Formula; Symmetry; System; Method; Remark; Result
(V_O + 2H) defect near the interface of Al2O3 with the Ge(001) substrate; -; 0.4 Å into the amorphous Al2O3 from interface 1, the upper (001) face of Ge against Al2O3; HSE06; "one site in one model; this method missed its lab check"; 73Ge isotropic hyperfine interaction at the main spin-bearing atom, charge state +1 -192.1 MHz
GaN (gallium mononitride); -; pair made of a manganese-for-gallium substitution and a boron-for-gallium substitution (Mn_Ga–B_Ga), charge 0, spin 2, about C1 symmetry, nucleus: Ga with 4 N at 1.95 to 1.96 Å, 3.18 Å from the atom with the most spin; HSE06; the isotropic part lacks core polarization; "principal value of A(⁶⁹Ga) closest to zero 11.9 MHz; middle principal value of A(⁶⁹Ga) by magnitude 12.6 MHz; ⁶⁹Ga principal hyperfine coupling constant (largest in magnitude) 14.4 MHz"
reaction Al(N(CH3)2)2(acac)* → Al(N(CH3)2)(acac)* + N(CH3)2* on Al/Cu-terminated η2-CuAl(001) (axes b < c < a); -; acac: acetylacetonate; RPBE//rev-vdW-DF2; this method puts whole depositions too far uphill; ΔE_rxn (species adsorbed separately) -0.13 eV
bare (010) β-Ga2O3; -; "Cl atom (bonded to Ga of the surface; accepting an H bond from O) of reacted HCl (split into Cl (on Ga) and H (on O)), coverage 0.73 per nm²"; r2SCAN ΔSCF on r2SCAN+rVV10 geometries; "not checked against measurements; the surface is metastable, as it has a lower form; other products may be lower"; "EB(Cl 2p3/2) − EB(Cl 2p3/2, Cl bonded to H in HCl gas) -2.78 eV; Cl 2p3/2 binding-energy shift excluding final-state relaxation, relative to Cl bound to H in gaseous HCl -0.36 eV; final-state relaxation contribution to the Cl 2p3/2 chemical shift from chlorine bonded to hydrogen in the free HCl molecule -2.42 eV"
gas-phase silylation Cu(dmap)2 + Si2H6 → Cu(SiH3)(dmap) + SiH3OCH(CH2N(CH3)2)(CH3); -; dmap: 1-dimethylamino-2-propoxide; r2SCAN-D4//ωB97X-D3(BJ); not checked against measurements; ΔH of reaction at 298 K 24.5 kJ/mol
cubic strontium titanium trioxide; -; gadolinium-for-titanium substitution (Gd_Ti), with the pure elements as reservoirs; r2SCAN with HSE06 band edges; "the guest's 4f shell is frozen; not checked against measurements"; "defect formation enthalpy with the Fermi energy at midgap 2.92 eV; equilibrium charge state for a mid-gap Fermi level -1 e"
2×1-reconstructed Si(001) with all other surface sites terminated by H; -; "reaction GeCl3* + H* → GeCl2* + HCl(g) (elimination from an adsorbed fragment; the group's Cl leaves with the other site's H) at the two atoms of one dimer (Si-GeCl3 and Si-H), 2.36 nm² cell"; r2SCAN+rVV10; the path's product lies well above the lowest; Δμz per cell (z outward, surface after the step minus surface before, any gaseous product removed) 0.36 e Å
In-Ga-Zn oxide (amorphous, 2:3:1 metal atomic ratio); -; "O atom (bonded to 1 In and 2 Ga; 3.55 Å from the defect) at interstitial H (charge +1; as a hydroxyl; nearest metals Ga at 2.4 Å, Ga at 2.5 Å, Ga at 2.9 Å, Ga at 2.9 Å and In at 3.4 Å)"; r2SCAN; "such values missed their lab check; a learned potential made the glass"; "¹⁷O quadrupole coupling C_Q (eQV_zz/h) 4.35 MHz; η (EFG) 0.75"
N-segregated Rh(111)/TiN(001) coincidence interface; -; one solute atom per 1.00 nm², matched at 16:11 surface cells, rotated by 4.3°, TiN strained by 2.4% and -0.8%; r2SCAN; "this method missed its lab check; an idealized interface, with no sites tried inside the TiN; the host has moments that may be an artifact"; "ΔW_sep per solute atom (Rice-Wang), solute on the Rh fracture surface, negative for embrittlement -1.06 eV; solute-induced change in work of separation, with the solute on the Rh side after fracture -0.17 J/m2"
IrO2; P42/mnm; Li migration by the vacancy mechanism, on Ir's site, paired with a vacancy of Ir, rich limits set by the pure elements or spontaneous vacancies, ignoring other compounds; PBEsol on r2SCAN geometries; "the same calculation in r2SCAN missed its lab check; a structure wasn't relaxed in its final electronic state; diffusion in real samples may be far faster"; "activation energy of diffusion with equilibrium vacancies, Ir-rich 7.32 eV; activation energy of diffusion with equilibrium vacancies, O-rich 4.67 eV"
gas-phase dissociative electron attachment e⁻ + SeMe(NEt2) → Se(NEt2)⁻ + CH3; -; -; CCSD(T)//ωB97X-D3(BJ); not checked against measurements; thermodynamic energy threshold E_thr at 0 K 0.65 eV
gaseous Ti(OiPr); -; name: isopropoxotitanium; G0W0@ωB97X-D3(BJ)//ωB97X-D3(BJ); "not checked against measurements; a ground state's spin is unsure"; "binding energy of occupied level 1, counted from the highest, with levels of like energy grouped 6.5 eV; binding energy of occupied level 2, counted from the highest, with levels of like energy grouped 6.8 eV; binding energy of occupied level 3, counted from the highest, with levels of like energy grouped 9.9 eV; binding energy of occupied level 4, counted from the highest, with levels of like energy grouped 12.7 eV; binding energy of occupied level 5, counted from the highest, with levels of like energy grouped 13.3 eV; binding energy of occupied level 6, counted from the highest, with levels of like energy grouped 13.7 eV"
CH3OH* → CH3O* + H* on θ-CuAl2(101) (Al/Cu-terminated); -; -; RPBE//rev-vdW-DF2; not checked against measurements; ΔE_rxn (species adsorbed separately) -0.73 eV
polar orthorhombic (Pca21) ZrO2 with Nd on 6.25% of the cation sites and compensating vacancies on 1.56% of the O sites; -; clamped to the polar phase's (001) plane at +2% biaxial strain, in its own lowest orientation, one quasi-random Zr30Nd2O63 cell; r2SCAN+rVV10; -; "effective coordination number (ECN) of Nd 6.5; average first-shell bond length of Nd 2.362 Å; effective coordination number (ECN) of Zr 6.5; average first-shell bond length of Zr 2.149 Å; effective coordination number (ECN) of O 3.3; average first-shell bond length of O 2.155 Å"
HfO2; Pca21; Mg on Hf's site next to N on O's site, charge +2, at a 3-fold site of O, C1 symmetry; r2SCAN; -; "average N–O bond length over 2 bonds to the defect N 1.360 Å; total spin moment m_spin 1 μB"
Mg at the Σ13 (510)[001] STGB in fcc Al; -; substituting for Al 2.7 Å from the boundary plane, one solute atom per 1.22 nm²; r2SCAN; this method missed its lab check; solute segregation energy, referenced to a substitutional site in bulk Al (negative values favour segregation) -0.08 eV
antipolar orthorhombic ZrO2 (Pbca) with 3.12% of the cations replaced by Al and 1.56% of the anions by Cl; -; stress-free, one quasi-random Zr31AlO63Cl cell; PBEsol; not checked against measurements; "shortest axis of the pseudocubic unit cell 5.020 Å; middle pseudocubic lattice parameter 5.078 Å; longest pseudocubic lattice parameter 5.261 Å"
monoclinic zirconium(IV) oxide; P21/c; pair made of a vacancy on the oxygen sublattice and a gallium-for-zirconium substitution (V_O–Ga_Zr), charge 0, spin 1/2, on the O site with 3 Zr at a mean 2.09 Å, about C1 symmetry, nucleus: Zr with 6 O at 2.04 to 2.28 Å, 3.48 Å from the atom with the most spin; HSE06; "not checked against measurements; this charge is never the stable one"; "quadrupole interaction constant eQV_zz/h for zirconium-91 -52.1 MHz; quadrupole asymmetry parameter 0.60"
splitting of surface-bound Al(CH3)2Cl into adsorbed Al(CH3)2 and one chlorine adatom on the aluminum-terminated (110) face of Al3Ta precovered with 5.7 iodine atoms per square nanometer; -; 1.4 nm² cell; harmonic transition-state theory on r2SCAN+rVV10//rev-vdW-DF2; "the same calculation in rev-vdW-DF2 missed its lab check on clean surfaces' barriers; the layer rearranges into a higher form than its reference, and a lower one may exist; may be too fast, as any rise to the separated fragments isn't counted"; "log10 of the forward rate constant in s⁻¹ at 200 °C 4.7; log10 of the forward rate constant in s⁻¹ at 300 °C 6.0; log10 of the forward rate constant in s⁻¹ at 400 °C 6.9"
atomic H adsorbed on Si-terminated tetragonal MoSi2(112) precovered with 1.8 C6H6 per nm²; -; 1.65 nm² cell; RPBE//rev-vdW-DF2; "the same calculation in rev-vdW-DF2 missed its lab check on clean surfaces; an adsorbed state may be short-lived; the clean surface's cell may differ in width"; change in adsorbate binding energy from the clean surface (positive = weakened, negative = strengthened) 0.19 eV
single adatom of Mo on Cu(111) with one quarter of its top-layer sites taken by Cr; -; -; r2SCAN+rVV10; "this method missed its lab check on metal adatoms; functionals disagree on its spin; the added element's arrangement is assumed"; energy change on adsorbing an isolated atom on the surface (negative if bound) -3.176 eV
In-Ga-Zn oxide (amorphous, 10:1:1 metal atomic ratio); -; "O atom (bonded to 4 In; to 3 In without the defect; 3.98 Å from the defect) at an O vacancy with one H 3.6 Å away (charge -1; as H on metal; the missing O was bonded to 3 In and 1 Zn; the metals nearest to the vacant site are In at 1.7 Å, In at 2.0 Å, In at 2.3 Å, In at 3.5 Å and In at 3.9 Å)"; HSE06 on r2SCAN geometries; "such values missed their lab check; a learned potential made the glass; it may ionize in a larger cell; metals trap two of the electrons, and in HSE06 such forms are almost never as stable as charge +1"; ¹⁷O quadrupole coupling C_Q (eQV_zz/h) 2.47 MHz
gaseous SiH3Me; -; name: methylsilane; binary-encounter-Bethe (BEB) theory on G0W0 levels//ωB97X-D3(BJ); not checked against measurements; "total electron-impact ionization cross section at 12 eV 0.00748 Å²; total electron-impact ionization cross section at 15 eV 0.917 Å²; total electron-impact ionization cross section at 20 eV 2.94 Å²; total electron-impact ionization cross section at 30 eV 5.68 Å²; total electron-impact ionization cross section at 50 eV 7.55 Å²; total electron-impact ionization cross section at 70 eV 7.74 Å²"
water-induced Si–O bond scission in aqueous Si(GeH3)3-OH (a molecular model of SiGe); -; 3 further explicit waters, in pure water, associative path; ωB97M-V/C-PCM//B3LYP-D4; "this method missed its lab check; in ωB97M-V/SMD it lies below a neighboring minimum, so is no barrier from that side"; ΔG(TS2, Si–O cleavage + H transfer) vs. separated reactants at 25 °C 84.0 kJ/mol